Simulation summary

Within TASK, P_Si–H near the SiO2-on-Si(001) interface, model 3 (distance from interface 1 into the Si: 0.3 Å) (remark: one site in one model; one charge is only metastable; the passivant doesn't stay bonded at the defect; the same calculation in HSE06 missed its lab check) is found to have a transition level above valence band of Si (+2/+1) of -0.51 eV, a transition level above valence band of Si (+2/0) of -0.90 eV and a transition level above valence band of Si (+1/0) of -1.28 eV.
An O atom (bonded to 2 In and 1 Ga; 3.70 Å from the defect) at interstitial H (charge -1; as a hydroxyl; nearest metals Ga at 2.6 Å, In at 2.6 Å, In at 2.6 Å, Ga at 3.1 Å and In at 3.2 Å) in amorphous indium-gallium oxide (1:1 In:Ga) was studied in HSE06 on r²SCAN geometries (remark: such values missed their lab check; a learned potential made the glass; it may ionize in a larger cell; metals trap two of the electrons, and in HSE06 such forms are almost never as stable as charge +1; includes a lasting rearrangement of the glass), where its quadrupole coupling C_Q of ¹⁷O equals 4.64 MHz.